Compound, Space group, Case, Method, Result
YSi3, Cmcm, at 2 GPa, r2SCAN+SOC, density of states within about 0.2 eV of the Fermi level 0.294 states/eV per atom
hexagonal Ni5Si, P-62m, -, mBEEF, density of states within about 0.2 eV of the Fermi level 1.189 states/eV per atom
cubic CoPdAs, F-43m, -, RPA@r2SCAN, energy of formation -0.11 eV/atom
KInSe2, I-42d, -, DFT-r2SCAN, energy of formation -1.07 eV/atom
Ta3Ru3Pd2, Pmmm, -, DFT-PBEsol, volume 15.1 Å³/atom
tetragonal WV4, I4/m, (001)-plane biaxial strain: +2%, DFT-HSE06, calculated band gap 0.00 eV
rhombohedral Sc6TeO12, R-3, -, CHGNet 0.3.0 (machine-learned potential), volume 11.7 Å³/atom
orthorhombic TaTi3C2Si2, Pmm2, -, DFT-PBEsol, volume 13.5 Å³/atom